{"compound": "IrRuYGe2", "space_group": "I-4m2", "method": "DFT (r2SCAN)", "number of electrons in occupied 4s states per Ge atom": 1.3, "centre of gravity of the occupied Ge 4s states with respect to the Fermi energy [eV]": -9.79, "number of electrons in occupied 4p states per Ge atom": 2.8, "centre of gravity of the occupied Ge 4p states with respect to the Fermi energy [eV]": -4.09}
{"compound": "Ir2NbTe6", "space_group": "C2/m", "method": "r2SCAN+rVV10", "calculated VBM–CBM gap [eV]": 0.0}